Q: What does PBEsol give for a vanadium-on-Ti substitution in rutile (titanium dioxide) (1 of 8 replaced) (remark: doubtful)?
A: The ΔE$_{sub}$ is 2.47 eV.

Task: estimate the PET-OMat-S (machine-learned potential) result for a W-on-Nb substitution in orthorhombic Nb1 Si4 Ti1 (No. 22) (1 of 6 replaced).
Answer: ΔE$_{sub}$ 0.58 eV

Task: estimate the LDA result for a Sb-on-Te substitution (site 3 of 4) in 1T'-molybdenum ditelluride (1 of 16 replaced) (remark: doubtful: it includes the strain energy of another functional's geometry).
Answer: ΔE$_{sub}$ 0.67 eV

Q: What does PBE+D3 give for a Cl-on-Te substitution in tetragonal ordered Mg$_{0.5}$Zn$_{0.5}$Te (No. 115) (1 of 16 replaced) (remark: doubtful: it includes the strain energy of another functional's geometry)?
A: The ΔE$_{sub}$ is 0.39 eV.

Q: What does r²SCAN give for a P-on-Mo substitution in tetragonal C2 Mo1 Si1 (No. 115) (1 of 8 replaced) (remark: doubtful: it includes the strain energy of another functional's geometry)?
A: The ΔE$_{sub}$ is -0.86 eV.

Task: estimate the r²SCAN result for a P-on-Se substitution (site 1 of 2) in trigonal ordered GaTe$_{0.25}$Se$_{0.5}$S$_{0.25}$ (No. 156) (1 of 8 replaced) (remark: doubtful: it includes the strain energy of another functional's geometry).
Answer: ΔE$_{sub}$ 1.59 eV

Task: estimate the PBEsol result for a Bi-on-Ta substitution in trigonal Mo1 S3 Ta1 Te1 (No. 156) (1 of 4 replaced) (remark: doubtful: it includes the strain energy of another functional's geometry).
Answer: ΔE$_{sub}$ 4.55 eV

Task: estimate the SevenNet-l3i5 (machine-learned potential) result for Cl substituting for O in IrO2 (P42/mnm) (1 in 16).
Answer: ΔE$_{sub}$ 2.23 eV

Q: What does PBE+D3(BJ) give for an I-on-Te substitution in rhombohedral Bi1 Sb1 Se2 Te1 (No. 160) (1 of 7 replaced)?
A: The ΔE$_{sub}$ is 0.05 eV.

Q: What does r²SCAN give for an In-on-Si substitution (site 1 of 4) in monoclinic ordered Ge$_{0.5}$Si$_{2}$Sn$_{0.5}$C$_{2}$ (No. 8) (1 of 12 replaced)?
A: The ΔE$_{sub}$ is 1.08 eV.

Task: estimate the PET-OMat-S (machine-learned potential) result for a Ge-on-P substitution in orthorhombic Al3 As2 P1 (No. 44) (1 of 5 replaced).
Answer: ΔE$_{sub}$ 1.99 eV

Task: estimate the LDA result for B substituting for C in Si3C (P3m1) (1 in 9) (remark: doubtful: it includes the strain energy of another functional's geometry).
Answer: ΔE$_{sub}$ -1.19 eV

Task: estimate the MACE-MPA-0 (machine-learned potential) result for a Sr-on-La substitution in monoclinic Ba2 La1 Nb1 O6 (No. 12) (1 of 4 replaced).
Answer: ΔE$_{sub}$ 2.65 eV

Q: What does r²SCAN give for a Ca-on-Sr substitution in orthorhombic SRO (No. 74) (1 of 6 replaced) (remark: doubtful: it includes the strain energy of another functional's geometry)?
A: The ΔE$_{sub}$ is 0.11 eV.

Task: estimate the SevenNet-0+D3(BJ) (machine-learned potential) result for a Hf-on-Nb substitution (site 1 of 4) in monoclinic N3 Nb2 Ta1 (No. 8) (1 of 12 replaced).
Answer: ΔE$_{sub}$ -1.08 eV

Q: What does PET-MAD-S 1.6 (machine-learned potential) give for S substituting for Te in WTiSe2Te2 (P-6m2) (1 in 8) (remark: doubtful: it includes the strain energy of another functional's geometry)?
A: The ΔE$_{sub}$ is -1.12 eV.

Task: estimate the PBE result for a Sn-on-Al substitution (next to 4 Pt) in orthorhombic Al8 Cu1 Pt3 (No. 65) (1 of 16 replaced) (remark: doubtful: it includes the strain energy of another functional's geometry).
Answer: ΔE$_{sub}$ 1.26 eV

Q: What does PBE give for Hf substituting for Ti in L12 TiPd3 (Pm-3m) (1 in 8) (remark: doubtful: it includes the strain energy of another functional's geometry)?
A: The ΔE$_{sub}$ is -0.97 eV.

Task: estimate the PBE+D3(BJ) result for P substituting for S (site 3 of 3) in Sn2S3Se (P3m1) (1 in 12).
Answer: ΔE$_{sub}$ 2.03 eV

Q: What does PBE give for a Mn-on-Si substitution (site 4 of 6) in trigonal Ge5 Si6 Sn1 (No. 156) (1 of 18 replaced) (remark: doubtful: it includes the strain energy of another functional's geometry)?
A: The ΔE$_{sub}$ is 1.38 eV.

Task: estimate the r²SCAN+D3(BJ)-ATM+SOC result for a Ba-on-K substitution in orthorhombic K2 Nb1 O6 Sb1 (No. 25) (1 of 8 replaced) (remark: doubtful: it includes the strain energy of another functional's geometry).
Answer: ΔE$_{sub}$ -2.48 eV

Q: What does MACE-MPA-0+D3(BJ) (machine-learned potential) give for a P-on-Se substitution (site 3 of 4) in trigonal ordered W$_{0.75}$Mo$_{0.25}$SeTe (No. 156) (1 of 12 replaced)?
A: The ΔE$_{sub}$ is 0.97 eV.

Q: What does PBE give for a S-on-As substitution in hexagonal rubidium arsenide (No. 194) (1 of 6 replaced)?
A: The ΔE$_{sub}$ is -1.35 eV.

Task: estimate the PET-OMat-S (machine-learned potential) result for B substituting for C (site 2 of 2) in HfC (P63mc) (1 in 16).
Answer: ΔE$_{sub}$ 1.89 eV

Q: What does PBE+D3(BJ) give for P substituting for Se (site 3 of 4) in NbW2MoSe8 (P-6m2) (1 in 24)?
A: The ΔE$_{sub}$ is 1.21 eV.

Task: estimate the PBE+D4 result for Si at a substitutional site in face-centered cubic aluminum (1 of 27 replaced) (remark: doubtful: it includes the strain energy of another functional's geometry).
Answer: ΔE$_{sub}$ 0.40 eV

Task: estimate the PBE result for a Sb-on-Pb substitution in rock-salt lead sulfide (1 of 16 replaced) (remark: doubtful).
Answer: ΔE$_{sub}$ 1.03 eV

Task: estimate the MACE-MPA-0 (machine-learned potential) result for Al substituting for Sc in InScGa2O6 (R3) (1 in 4).
Answer: ΔE$_{sub}$ 1.54 eV

Task: estimate the optB88-vdW result for Si substituting for As in BaCu2PAs (I4mm) (1 in 5) (remark: doubtful: it includes the strain energy of another functional's geometry).
Answer: ΔE$_{sub}$ 0.49 eV

Q: What does PBEsol give for Te substituting for P in zinc-blende GaP (F-43m) (1 in 16)?
A: The ΔE$_{sub}$ is 1.53 eV.

Q: What does PBEsol give for a Fe-on-Mn substitution in tetragonal Mn1 S2 Zn1 (No. 123) (1 of 8 replaced)?
A: The ΔE$_{sub}$ is 0.70 eV.

Task: estimate the MACE-MPA-0 (machine-learned potential) result for Hg substituting for Al (site 3 of 3) in InAl5Sb6 (P2) (1 in 10).
Answer: ΔE$_{sub}$ 0.63 eV